Computed values

compound  space group  case  functional  remark  result
CaInMg  P4/nmm  at 1 GPa  DFT (PBEsol)  -  lowest optical phonon at the zone centre (negative if imaginary) 72.36 cm⁻¹
SrZrO3 (strontium zirconate)  R-3c  -  HSE06 hybrid DFT  -  calculated smallest direct gap 5.390 eV
Ba2Br5SbSr2  Immm  -  DFT (PBEsol)  -  energy of formation -2.0 eV/atom
CdGaSbSe  R3m  -  DFT (PBEsol)  -  volume 28 Å³/atom
Ag2CuSbSe4  I-42m  -  rMS-RPBEl  doubtful: it includes the strain energy of another functional's geometry  energy of formation 0.0 eV/atom
Ta3Au2  I4/mmm  -  r2SCAN meta-GGA  -  volume 18 Å³/atom
NbSi8Ti3  Cm  -  r2SCAN-L  -  calculated band gap 0.0 eV
ScAgCuZn  F-43m  -  HSEsol  -  density of states within about 0.2 eV of the Fermi level 0.490 states/eV per atom; mean Fermi velocity 6.305 10⁵ m/s; shear modulus (Hill average) 26.05 GPa; Young's modulus (Hill average) 72.09 GPa; elastic constant C11 121.2 GPa; elastic constant C12 94.45 GPa